Computed values

At the harmonic transition-state theory on rev-vdW-DF2 level, the reaction Al(CH3)2(Cp)* → Al(CH3)2* + (Cp)* on Al/Cu-terminated θ-CuAl2(101) (remark: this method missed its lab check on barriers) shows a log10 of the forward rate constant in s⁻¹ (200 °C) of 9.3, a log10 of the forward rate constant in s⁻¹ (300 °C) of 10.0, a log10 of the forward rate constant in s⁻¹ (400 °C) of 10.5, a log10 of the backward rate constant in s⁻¹ (300 °C, per site at unit coverages) of 8.2 and a log10 of the reaction probability per collision from the gas (300 °C) of 0.0.
According to harmonic transition-state theory on optB88-vdW//rev-vdW-DF2, the reaction MoO2Cl2* → MoOCl2* + O* on Mo(110) precovered with 3.6 CH3 per nm² (1.12 nm² cell) (remark: the same calculation in rev-vdW-DF2 missed its lab check on clean surfaces' barriers; may be too fast, as any rise to the separated fragments isn't counted) has a log10 of the forward rate constant in s⁻¹ (200 °C) of 11.2, a log10 of the forward rate constant in s⁻¹ (300 °C) of 11.5, a log10 of the forward rate constant in s⁻¹ (400 °C) of 11.6 and a log10 of the reaction probability per collision from the gas (300 °C, if the layer doesn't block it) of 0.0.
At the harmonic transition-state theory on r²SCAN+rVV10//rev-vdW-DF2 level, the reaction CHC(O)CC(CH)O* → CHC(O)CCO* + CH* on Ir(100) (remark: the same calculation in rev-vdW-DF2 missed its lab check on barriers) shows a log10 of the forward rate constant in s⁻¹ (200 °C) of 5.1, a log10 of the forward rate constant in s⁻¹ (300 °C) of 6.6, a log10 of the forward rate constant in s⁻¹ (400 °C) of 7.6 and a log10 of the backward rate constant in s⁻¹ (300 °C, per site at unit coverages) of 3.3.
According to harmonic transition-state theory on RPBE//rev-vdW-DF2, the dissociation of CoCl₂* into CoCl* and Cl* on the Si-terminated CoSi₂(111) surface precovered with 16.1 Si atoms/nm² (surface cell area 1.12 nm²) (remark: it may split as it lands) has a log10 of the forward rate constant in s⁻¹ (200 °C) of 4.4, a log10 of the forward rate constant in s⁻¹ (300 °C) of 5.9 and a log10 of the forward rate constant in s⁻¹ (400 °C) of 6.9.
At the harmonic transition-state theory on r²SCAN+rVV10//rev-vdW-DF2 level, the surface reaction cyclo[CH(SiCl₃)CHCHCHCH]* → (C5H5)* + SiCl₃* over the Si-terminated (110) plane of Mo₅Si₃ (remark: the same calculation in rev-vdW-DF2 missed its lab check on barriers) shows a log10 of the forward rate constant in s⁻¹ (200 °C) of -8.7, a log10 of the forward rate constant in s⁻¹ (300 °C) of -4.7, a log10 of the forward rate constant in s⁻¹ (400 °C) of -2.0, a log10 of the backward rate constant in s⁻¹ (300 °C, per site at unit coverages) of -5.2 and a log10 of the reaction probability per collision from the gas (300 °C) of -8.5.
At the harmonic transition-state theory on rev-vdW-DF2 level, CH₂CH(ads) → C₂H₂(ads) + H(ads) on Al-terminated D023-ZrAl₃(110) (remark: this method missed its lab check on barriers) shows a log10 of the forward rate constant in s⁻¹ (200 °C) of 5.4, a log10 of the forward rate constant in s⁻¹ (300 °C) of 6.7, a log10 of the forward rate constant in s⁻¹ (400 °C) of 7.5 and a log10 of the backward rate constant in s⁻¹ (300 °C, per site at unit coverages) of 4.5.
At the harmonic transition-state theory on RPBE//rev-vdW-DF2 level, the reaction CH3NH* → CH3* + NH* on Al/Ru-terminated RuAl(110) shows a log10 of the forward rate constant in s⁻¹ (200 °C) of -1.8, a log10 of the forward rate constant in s⁻¹ (300 °C) of 0.8, a log10 of the forward rate constant in s⁻¹ (400 °C) of 2.7 and a log10 of the backward rate constant in s⁻¹ (300 °C, per site at unit coverages) of -2.7.
According to harmonic transition-state theory on r²SCAN+rVV10//rev-vdW-DF2, the reaction Ni(Cp)* → Ni* + (Cp)* on Ni/Si-terminated NiSi(010) (axes b < a < c) (remark: the same calculation in rev-vdW-DF2 missed its lab check on barriers) has a log10 of the forward rate constant in s⁻¹ (200 °C) of 4.5, a log10 of the forward rate constant in s⁻¹ (300 °C) of 5.9, a log10 of the forward rate constant in s⁻¹ (400 °C) of 6.9 and a log10 of the backward rate constant in s⁻¹ (300 °C, per site at unit coverages) of 3.7.
According to harmonic transition-state theory on rev-vdW-DF2, the reaction AlI* + H* → Al* + HI* on Al/Cu-terminated η2-CuAl(001) (axes b < c < a) (remark: this method missed its lab check on barriers; the path's real top is probably higher; probably too high; only an estimate, as no saddle converged) has a log10 of the forward rate constant in s⁻¹ (200 °C, per site at unit coverages) of -3.4, a log10 of the forward rate constant in s⁻¹ (300 °C, per site at unit coverages) of -0.3, a log10 of the forward rate constant in s⁻¹ (400 °C, per site at unit coverages) of 1.8 and a log10 of the backward rate constant in s⁻¹ (300 °C, per site at unit coverages) of 13.1.
At the harmonic transition-state theory on optB88-vdW//rev-vdW-DF2 level, the reaction AlH3(N(CH3)3)* → AlH3* + N(CH3)3* on Al/Sc-terminated Al3Sc(111) precovered with 3.0 (Cp) per nm² (surface cell area 2.03 nm²) (remark: the same calculation in rev-vdW-DF2 missed its lab check on clean surfaces' barriers; the surface itself rearranges; may include a further rebuilding of the surface; no saddle was found on the path; may be too fast, as any rise to the separated fragments isn't counted) shows a log10 of the forward rate constant in s⁻¹ (200 °C) of 7.1, a log10 of the forward rate constant in s⁻¹ (300 °C) of 8.3 and a log10 of the forward rate constant in s⁻¹ (400 °C) of 9.2.
According to harmonic transition-state theory on r²SCAN+rVV10//rev-vdW-DF2, the reaction Rh(MeCp)(chd)* → Rh(cyclo[CH2CHCHCHCHCH])(MeCp)* + H* on Rh(211) precovered with 1.7 (MeCp) per nm² (1.78 nm² cell, chd: 1,3-cyclohexadiene) (remark: the same calculation in rev-vdW-DF2 missed its lab check on clean surfaces' barriers; an adsorbed state may be short-lived; the layer has a lower arrangement that the search missed; the barrier may be too high, as the path starts above the reactants' lowest state; the saddle has no imaginary mode on a rigid slab; DFT didn't follow the whole path; the slab's lower magnetic state isn't used; may be too fast, as any rise to the separated fragments isn't counted) has a log10 of the forward rate constant in s⁻¹ (200 °C) of 2.4, a log10 of the forward rate constant in s⁻¹ (300 °C) of 4.0 and a log10 of the forward rate constant in s⁻¹ (400 °C) of 5.2.
At the harmonic transition-state theory on r²SCAN+rVV10//rev-vdW-DF2 level, the reaction H2* → 2 H* on Al/Ir-terminated IrAl(110) precovered with 8.8 Cl per nm² (1.02 nm² cell) (remark: the same calculation in rev-vdW-DF2 missed its lab check on clean surfaces' barriers; the barrier may be too low, as DFT didn't follow the whole path) shows a log10 of the forward rate constant in s⁻¹ (200 °C) of -5.4, a log10 of the forward rate constant in s⁻¹ (300 °C) of -2.8, a log10 of the forward rate constant in s⁻¹ (400 °C) of -1.1 and a log10 of the reaction probability per collision from the gas (300 °C, if the layer doesn't block it) of -14.5.